First-principles data

[r2SCAN] Al2Si2S3O3 (P1) (remark: doubtful): conduction-band effective mass = 0.55 m₀
[r2SCAN] K3RbCl8F4 (I4/mmm): conduction-band effective mass = 0.56 m₀
[PBEsol+D3(BJ)] Ag2TeCl6 (R-3): conduction-band effective mass = 1.23 m₀
[PBEsol] Sr3AsSb (Pmmn): conduction-band effective mass = 0.42 m₀
[HSE06] TiRhCuSn (F-43m): conduction-band effective mass = 1.16 m₀
[TASK] Na2TeI6 (R-3) (remark: doubtful): conduction-band effective mass = 1.95 m₀
[optB88-vdW] LiS (Fmmm): conduction-band effective mass = 0.56 m₀
[TASK] SrSbS2I (P2_1/m): conduction-band effective mass = 0.38 m₀
[PBEsol] BiTeCl (P6_3mc), two-dimensional structure, layer count 3 (remark: doubtful: the gap is so narrow that the bands may be inverted): conduction-band effective mass = 0.19 m₀
[TASK] TiSn3S8 (P2/m): conduction-band effective mass = 0.71 m₀
[r2SCAN] PbCd3Se3S (Cm): conduction-band effective mass = 0.39 m₀
[TASK] Al2SnTe (I-42d): conduction-band effective mass = 0.35 m₀
[r2SCAN+D4] CsRbAuP (Ama2) (remark: doubtful): conduction-band effective mass = 0.46 m₀
[PBEsol] AuCuSeS3 (P21/m): conduction-band effective mass = 0.72 m₀
[rVV10] InGa5Se5S (Cm): conduction-band effective mass = 0.07 m₀
[LDA] Sn3SiAs4S4 (P1) (remark: doubtful): conduction-band effective mass = 0.24 m₀